Simulation summary

formula & symmetry & case & functional & result \\
\hline
Pt2PdAl & P4/mbm, No. 127 & - & LDA & density of electronic states g(E) within roughly 0.4 eV on either side of the Fermi level 0.617 states/eV per atom \\
Sn2Si3Ge3 & Pm, No. 6 & - & GGA-PBEsol & density of electronic states g(E) within roughly 0.4 eV on either side of the Fermi level 0.076 states/eV per atom; G_Hill 41.64 GPa; Hill-averaged Young's modulus 103.1 GPa; highest zone-center phonon frequency of the computed cell 375.0 cm-1; mixing enthalpy with respect to R3m SnGe3 and R3m SnSi3 19.39 meV/atom; ν (Hill average) 0.238 \\
PdNi2AuSn2 & Cmmm & - & r²SCAN & density of electronic states g(E) within roughly 0.4 eV on either side of the Fermi level 0.548 states/eV per atom; highest zone-center phonon frequency of the computed cell 242.9 cm-1 \\
Ni4Sn5Ge3 & P-43m, No. 215 & +2.4% [001] uniaxial strain, lateral dimensions fixed & LDA & density of electronic states g(E) within roughly 0.4 eV on either side of the Fermi level 0.373 states/eV per atom; total energy per atom referenced to zero strain 5.126 meV/atom; uniaxial stress (+ tensile, − compressive) 3.914 GPa \\